Computed values

Formula & Case & Method & Remark & Result \\
\hline
surface-bound O atom on the Al-terminated RuAl(100) slab & 9.8 O/nm² adlayer (7 per cell), weakest-bound atom in its most stable position, in the presence of the other adatoms & rev-vdW-DF2 & the layer reconstructs the surface, and other reconstructions may be lower & O height above the topmost atoms of the clean surface 0.14 Å; nearest O–Al separation 1.82 Å; nearest O–Ru separation 2.13 Å; shortest distance from this oxygen atom to another oxygen atom of the layer 2.71 Å; net Bader charge of O -1.40 e \\
the transition state for diffusion of O into the Pt(111) surface & the most weakly bound atom of an adsorbed layer of 14.8 O atoms/nm² (7 per cell), with the others left on the surface, between its most stable site up to 2.15 Å deep and that 2.15 to 4.3 Å deep & rev-vdW-DF2 & the saddle leads to a state with a displaced host atom & O height above the topmost atoms of the clean surface -3.15 Å; nearest O–Pt separation 2.02 Å; shortest distance from this oxygen atom to another oxygen atom of the layer 4.81 Å; net Bader charge of O -0.72 e \\
the transition state for diffusion of O into the Si-terminated C49-TiSi2(021) surface & axes a < c < b, 1.2 O atoms/nm², between its most stable site up to 2.37 Å deep and that 2.37 to 4.73 Å deep & rev-vdW-DF2 & the real surface would probably be partly covered by its own adatoms & O height above the topmost atoms of the clean surface -3.25 Å; nearest O–Si separation 1.71 Å; nearest O–Ti separation 2.00 Å; net Bader charge of O -1.62 e \\
surface-bound O atom on the Al-terminated NiAl(100) slab & 4.5 O/nm² adlayer (3 per cell), weakest-bound atom in its most stable position, in the presence of the other adatoms & rev-vdW-DF2 & the layer reconstructs the surface, and other reconstructions may be lower & O height above the topmost atoms of the clean surface 1.26 Å; nearest O–Al separation 1.84 Å; shortest distance from this oxygen atom to another oxygen atom of the layer 3.05 Å; net Bader charge of O -1.70 e \\
subsurface O interstitial in CoSi(100) (Co/Si termination) & least strongly bound atom of the O adlayer (5.1 nm⁻², 4 per cell), lowest-energy site at a depth of 2.15 to 4.3 Å, other adatoms remaining on the surface & rev-vdW-DF2 & - & O height above the topmost atoms of the clean surface -2.87 Å; nearest O–Si separation 1.74 Å; nearest O–Co separation 1.87 Å; shortest distance from this oxygen atom to another oxygen atom of the layer 4.66 Å; net Bader charge of O -1.49 e \\